First-principles data

reaction Ru(C6H6)(chd)* → Ru(chd)* + C6H6* on Ru(10-15) precovered with 11.8 H per nm², 1.69 nm² cell, chd: 1,3-cyclohexadiene / optB88-vdW//rev-vdW-DF2 (remark: the same calculation in rev-vdW-DF2 missed its lab check on clean surfaces' barriers; an adsorbate's ring lies on the surface, and has nearly left its metal) / barrier height from the adsorbed reactant to the transition state 0.35 eV
hydroxylated monoclinic ZrO2(-111), with 4.5 bridging OH per nm², N atom (in C16H41HfN4; bonded to H, 2 C and Hf; donating an H bond to O) of reacted Hf(NEt2)4 (turned into C16H41HfN4 (with H from the slab, on O)), coverage 0.56 per nm² / r2SCAN ΔSCF on r2SCAN+rVV10 geometries (remark: not checked against measurements; other products may be lower) / N 1s binding-energy shift relative to gas-phase Hf(NEt2)4 (N bonded to 2 C and Hf) 1.48 eV / initial-state part of the N 1s shift (relative to N bonded to 2 C and Hf in gaseous Hf(NEt2)4) 1.92 eV / final-state (screening) part of the N 1s shift (relative to N bonded to 2 C and Hf in gaseous Hf(NEt2)4) -0.44 eV
GaF3(01-12) at its fivefold site, ligand transfer F* + SiCl2(CH3)2 → Cl* + SiFCl(CH3)2, which hands Cl to a top Ga atom (originally bonded to 5 F), 2.01 nm² surface cell / rev-vdW-DF2//r2SCAN+rVV10 (remark: not checked against measurements; the ligand ends on another atom) / reaction energy from the most strongly bound state found to the separated products 1.11 eV
polar orthorhombic (Pca21) HfO2 with Sc on 6.25% of the cation sites and compensating vacancies on 1.56% of the O sites, (001) film at 0% biaxial strain, one quasi-random Hf30Sc2O63 cell, uniform polarization reversal with the polar and spacer layers swapping roles / r2SCAN (remark: not checked against measurements) / total energy change on polarization reversal with the dopant configuration frozen 11.8 meV per formula unit / switched charge density along c divided by two (Ps) 48.4 μC cm⁻²
HfO2 (hafnium oxide) (space group Pca21, orthorhombic), (Mg_{Hf}–Mg_{Hf}) defect complex, charge -1, spin 1/2, about C1 symmetry, nucleus: Mg with 7 O at 1.95 to 2.35 Å, part of the defect, 2.06 Å from the atom with the most spin / HSE06 (remark: this charge is never the stable one; the electron may be partly the host's own; the isotropic part lacks core polarization) / ²⁵Mg isotropic hyperfine coupling constant 1.00 MHz / anisotropic ²⁵Mg hyperfine coupling constant b (A∥ = a + 2b) -0.30 MHz
MgZn3Se4 (space group P-43m), Er on Mg's site, an ordered alloy / r2SCAN / Bader charge of the Er atom in charge state +1 1.88 e
AlN (aluminum nitride), (B_{Al}–Ge_{Al}) defect complex, charge -1, atom: Ge with 3 N at 2.00 to 2.05 Å, part of the defect / r2SCAN / ground-state Bader charge of Ge 1.04 e
Al4Sb3As (space group P-43m, cubic), point defect Sr_{Al}, ordered phase of the alloy / r2SCAN+rVV10 with HSE06 band edges (remark: spin-orbit coupling matters here, and is left out; this method missed its lab check) / transition level ε(0/1-) measured from the VBM 0.55 eV / transition level ε(0/1-) measured down from the CBM 0.87 eV
the gas-phase protolysis HfF4 + CH3C(O)OH → Hf(CH3C(O)O)F3 + HF / ωB97M-V//ωB97X-D3(BJ) (remark: this method missed its lab check on transition metals' reaction enthalpies) / enthalpy change from reactants to products at 298 K -3.1 kJ/mol / reaction Gibbs energy ΔrG at 100 °C and 1 bar 1.0 kJ/mol / reaction Gibbs energy ΔrG at 200 °C and 1 bar 2.6 kJ/mol / reaction Gibbs energy ΔrG at 300 °C and 1 bar 4.2 kJ/mol / reaction Gibbs energy ΔrG at 400 °C and 1 bar 5.8 kJ/mol
Al8SbAs7 (space group F-43m, cubic), point defect N_{As}, ordered-alloy host, Wyckoff position 24g, coordinated by 4 Al atoms (mean bond length 2.47 Å) / r2SCAN / Bader charge of the N atom in charge state 0 -2.45 e
a-Al2O3 with OH coverage of 7.2 nm⁻², surface O atom (bonded to H and Al, and to Hf of the adsorbate; donating an H bond to N; 0.5 Å below the adsorbate-free surface's top heavy atom) beside intact adsorbed Hf(NEt2)4, θ = 0.45 nm⁻² / r2SCAN ΔSCF on r2SCAN+rVV10 geometries (remark: its lab check passed, but had no case like this; one small patch, and a learned potential made the glass; the surface is metastable, as it has a lower form; at best metastable, as a reacted form is lower) / BE(O 1s) relative to E_vac of the surface prior to adsorption (single-line experimental calibration) 535.87 eV / oxygen 1s core-electron binding energy shift (ΔCEBE) from the same level in the substrate -0.16 eV / initial-state contribution to the substrate-referenced oxygen 1s binding-energy shift -0.21 eV / final-state component of the O 1s CLS (referenced to the substrate line) 0.05 eV
Cl-covered Ge(110), reaction Ge2H6(g) + Cl* → GeH3* + GeH3Cl(g) (exchange with a surface group; the two bonds swap partners) at a surface Ge atom, 1.36 nm² cell / RPBE//r2SCAN+rVV10 (remark: not checked against measurements; a higher saddle may lie on the way; includes the strain of a crowded layer; other bonds change too; the products lie above the transition state; the saddle covers only a later part of the step) / activation energy from the adsorbed state -0.20 eV / ΔE‡ measured from the infinitely separated reactants -0.06 eV / ΔE‡_overall, largest rise from any state to a subsequent one, desorption step included 0.14 eV
amorphous InGaZnO4 with a low mass density of 5.24 g cm⁻³, In atom (bonded to 5 O; 3.89 Å from the defect) at an O vacancy (charge +2; the missing O was bonded to 1 In and 2 Ga; nearest metals Ga at 2.0 Å, In at 2.6 Å, Zn at 2.8 Å, Ga at 2.8 Å and Ga at 3.2 Å) / r2SCAN (remark: such values missed their lab check, which had only other elements; a learned potential made the glass; includes a lasting rearrangement of the glass) / ¹¹⁵In C_Q 239 MHz / η (EFG) 0.69
amorphous In-Zn mixed oxide with a molar In-to-Zn ratio of 5:1, In atom (bonded to 5 O; 3.81 Å from the defect) at an O vacancy with one H 2.3 Å away (charge -1; as H on metal; the missing O was bonded to 1 In and 2 Zn; the metals nearest to the vacant site are Zn at 1.5 Å, Zn at 1.6 Å, In at 1.8 Å, In at 3.0 Å and In at 3.7 Å) / r2SCAN (remark: such values missed their lab check, which had only other elements; a learned potential made the glass; it may ionize in a larger cell; metals trap two of the electrons, and in HSE06 such forms are almost never as stable as charge +1) / ¹¹⁵In C_Q 139 MHz / η (EFG) 0.74
gas-phase dissociative ionization e⁻ + Sb(SiMe3)Cl2 → Sb(SiMe3)Cl⁺ (rearranged) + Cl + 2 e⁻ / PBE0-D3(BJ)//ωB97X-D3(BJ) (remark: not checked against measurements) / thermochemical threshold at 0 K 10.68 eV
amorphous In-Ga-Zn oxide (In:Ga:Zn = 1:2:1), Ga atom (neighbours O at 1.94, 1.94, 2.00 and 2.09 Å; nearest metal Zn at 2.90 Å; 1.97 Å from the defect) with the most spin in its sphere at an O vacancy with two H 2.4 and 2.7 Å away (charge +1; as H2; the missing O was bonded to 1 In, 1 Ga and 1 Zn; the metals nearest to the vacant site are Ga at 2.0 Å, Zn at 2.0 Å, In at 2.9 Å, Ga at 3.1 Å and Ga at 3.2 Å) / LAK on r2SCAN geometries (remark: a learned potential made the glass; this form is never the stable one in HSE06) / s-projected atomic spin population (PAW sphere) 0.107 electrons / on-site p spin magnetisation within the PAW radius 0.104 electrons / nd↑ − nd↓ in the atom's PAW sphere 0.006 electrons
polar Pca2₁ phase of Hf0.5Zr0.5O2 with 3.12 cat.% Sr and compensating vacancies on 1.56% of O sites, Zr16Hf15SrO63 SQS supercell, one configuration, matched to the polar phase's (111) plane at +2% biaxial strain, own lowest-energy orientation / LDA (remark: not checked against measurements) / shortest axis of the pseudocubic unit cell 5.046 Å / intermediate edge length of the pseudocubic cell 5.069 Å / longest pseudocubic lattice parameter 5.246 Å
amorphous In-Ga mixed oxide with a molar In-to-Ga ratio of 2:1, O atom (bonded to 4 In; 2.56 Å from the defect) at an O vacancy holding one H (charge +1; as H on metal; the missing O was bonded to 4 In; nearest metals In at 2.2 Å, In at 2.2 Å, In at 2.5 Å, In at 2.6 Å and Ga at 3.6 Å) / r2SCAN (remark: such values missed their lab check; a learned potential made the glass) / electric quadrupole coupling constant C_Q of the O-17 nucleus 3.63 MHz / η (EFG) 0.43
Pd2Si (palladium silicide) (space group P-62m, hexagonal), Mo diffusion via vacancies, substituting for Pd, as a complex with a vacant Pd site / optB86b-vdW on r2SCAN geometries (remark: not checked against measurements) / solute–vacancy binding energy (positive = attractive) 0.24 eV
the gas-phase protolysis Al(CH3CH(CH3)O)(CH3O)(CH3) + CH3OH → Al(CH3CH(CH3)O)(CH3O)2 + CH4 / PBE0-D3(BJ)//ωB97X-D3(BJ) / enthalpy change from reactants to products at 298 K -122.7 kJ/mol
amorphous oxide with a metal composition of In:Ga:Zn = 1:1:4, O atom (of a hydroxyl; neighbours Ga at 1.92 Å (which has 5 O), Zn at 2.00 Å (4 O), In at 2.35 Å (6 O); H at 1.008 Å; 1.01 Å from the defect) at interstitial H (charge +1; as a hydroxyl; nearest metals Zn at 2.4 Å, Ga at 2.4 Å, Zn at 2.6 Å, In at 2.7 Å and Ga at 2.8 Å) / r2SCAN ΔSCF (remark: a learned potential made the glass; includes a lasting rearrangement of the glass; without the cell's charged background, about 0.2 eV higher per unit of positive charge) / ΔEB(O 1s) with respect to the pristine-film O average 2.12 eV
adsorbed CF2CCHCCF on θ-CuAl2(101) with mixed Al/Cu termination / rev-vdW-DF2 (remark: this method missed its lab check on binding energies) / harmonic-oscillator adsorption free energy at 10 Pa, 200 °C -2.27 eV / harmonic-oscillator adsorption free energy at 10 Pa, 300 °C -1.94 eV / harmonic-oscillator adsorption free energy at 10 Pa, 400 °C -1.62 eV
β-PbF2(111), reaction Pb* + 2 F* + HCl(g) → Pb vacancy + PbFCl(g) + HF(g) at a top Pb atom (originally bonded to 7 F), 1.35 nm² cell / ωB97M-V//r2SCAN+rVV10 (remark: r2SCAN+rVV10 missed its lab check on which materials etch; may include a rearrangement of the surface; the vacancy's form may be peculiar to r2SCAN+rVV10) / ΔE_rxn per atom removed (overall reaction) 2.50 eV
otherwise clean Si(001)-2×1, with its top layer of Ge, reaction B(C2H5)2* → BC2H5* + H* + C2H4(g) (β-hydride elimination; the group's β H atom goes to a surface Ge atom that is three or more bonds from its site) at the two atoms of one dimer (Ge-B(C2H5)2 and Ge-H), 2.36 nm² cell / r2SCAN+rVV10 (remark: the saddle covers only part of the step) / zero-point energy difference between transition state and initial state -0.20 eV